Simulation summary

Crystal, System, Method, Remark, "Core-level Hf 4f7/2 binding energy (from the vacuum level of the adsorbate-free surface, calibrated to one measured line) [eV]"
clean monoclinic HfO2(001) slab, "surface Hf atom (bonded to 5 O and H, and to C of the adsorbate; 0.8 Å below the adsorbate-free surface's top heavy atom) beside intact adsorbed ZnEt2, coverage = 0.95/nm2", PBEsol ΔSCF on r²SCAN+rVV10 geometries, "its lab check passed, but had no case like this; the surface is metastable, as it has a lower form; its calibration, in a metal, may not carry over; less sure for a transition metal in a compound", 21.99